DFT results

## ZrPb (space group Cmcm)
HSE06 hybrid DFT results
DOS within ~0.2 eV of E_F: 0.412 states/eV per atom

## hexagonal TiTe₂ (titanium ditelluride) (space group P6₃/mmc, #194)
r2SCAN+rVV10+SOC results
DOS within ~0.2 eV of E_F: 0.576 states/eV per atom

## Ta2W4Mo (space group R-3m), +1.6% uniaxial strain along [0001], other dimensions held
r2SCAN meta-GGA results
DOS within ~0.2 eV of E_F: 0.353 states/eV per atom
strain-induced change in total energy: 4.741 meV/atom
uniaxial tensile stress (negative in compression): 5.723 GPa

## WNi (space group P4/mmm)
OFR2 results
DOS within ~0.2 eV of E_F: 0.873 states/eV per atom
average Fermi velocity: 4.113 10⁵ m/s

## trigonal InAuSb₂ (space group P3m1, #156)
r2SCAN+D4 results
DOS within ~0.2 eV of E_F: 0.519 states/eV per atom
average Fermi velocity: 6.679 10⁵ m/s

## hexagonal NbRu₅ (space group P6̄2m, #189)
LAK results
DOS within ~0.2 eV of E_F: 1.035 states/eV per atom

## orthorhombic MnRh (space group Pmma, #51)
HSE06 hybrid DFT results
remark: not the ground state; doubtful
DOS within ~0.2 eV of E_F: 0.525 states/eV per atom
average Fermi velocity: 5.277 10⁵ m/s

## orthorhombic La₂Cu₂Zn (space group Immm, #71)
HSE06 hybrid DFT results
DOS within ~0.2 eV of E_F: 0.591 states/eV per atom